First-principles data

formula  space group  system  theory  result
SnGa2MgN4  Pmn21  -  hybrid DFT (HSE06)  computed bandgap energy 2.6 eV
CdMgO2  R-3m  -  DFT (r2SCAN)  D_calc 6.27 g/cm³; E_compound − E_competing phases 59 meV atom⁻¹; atomization energy per atom 4.17 eV per atom
Ca5Sn2  Cccm  -  DFT (r2SCAN)  D_calc 3.19 g/cm³; E_compound − E_competing phases 50 meV atom⁻¹; atomization energy per atom 3.03 eV per atom; density of states at the Fermi level 0.17 per eV per atom
Y2LiSi2  P4/mbm  (201) surface  DFT (r2SCAN)  vacuum work function 3.7 eV